{"compound": "Ru₄SbP", "space_group": "P4mm", "method": "PET-OMat-S (machine-learned potential)", "B0 [GPa]": 191}
{"compound": "Mg₂SnHgO₄", "space_group": "R3m", "system": "with the lattice vectors of Mg₂GeHgO₄", "method": "PBE+D3(BJ)", "⟨dNN⟩ [Å]": 2.106, "average of the 6 shortest interatomic distances from the Sn site [Å]": 2.151}
{"compound": "GaSb", "method": "PBE", "crystal density [g/cc]": 5.299, "⟨dNN⟩ [Å]": 2.691, "a-axis length [Å]": 6.214, "average of the 4 shortest interatomic distances from the Ga site [Å]": 2.691, "observed": "density = 5.61 g/cm³ (cubic), a = 6.13 Å (zincblende)"}
{"compound": "TlReS₄", "space_group": "I4₁/amd", "method": "SCAN", "V/N [Å³/atom]": 30}